Computed values

monoclinic FeInHf2O6 (P21/c); r²SCAN+U; energy of formation -2.9 eV per atom
monoclinic Rb2NiSe3 (C2/m); r2SCAN; energy of formation -0.9 eV per atom
SrLaMo (I4/mmm); r2SCAN; energy of formation 0.3 eV per atom
rhombohedral Lu10Mo3Fe15CoAl (R3m); r2SCAN; energy of formation -0.1 eV per atom
hexagonal Ba2NiZn2P3 (P63/mmc); r2SCAN; energy of formation -0.8 eV per atom
Mn9Ir4Pd7 (P4mm); r2SCAN; energy of formation -0.5 eV per atom
CoInF7 (Cm); r²SCAN+U+rVV10; energy of formation -2.2 eV per atom
monoclinic ordered ScSn0.5Ge0.5 (P21/m); r2SCAN; energy of formation -0.8 eV per atom
monoclinic CaB2SeO6 (P21/c), non-spin-polarized; r2SCAN; energy of formation -2.3 eV per atom
Ca2Cu5N3 (P1); r2SCAN; energy of formation -0.4 eV per atom
orthorhombic RhVS4 (Pca21); r²SCAN+rVV10; energy of formation -0.8 eV per atom
Ba4CeIr2O12 (R-3m); r2SCAN; energy of formation -2.3 eV per atom
triclinic RhInSb2 (P1); r²SCAN+rVV10; energy of formation -0.4 eV per atom
monoclinic CsTaS4 (P21); HSE06; energy of formation -1.0 eV per atom
Sr3N2 (Ia-3); r2SCAN; energy of formation -0.7 eV per atom [lab value: Sr3N2 (phase not stated): formation enthalpy = -91.4 kcal/mol (298 K)]
triclinic NiCO3·5H2O (P-1); r²SCAN+rVV10; energy of formation -1.1 eV per atom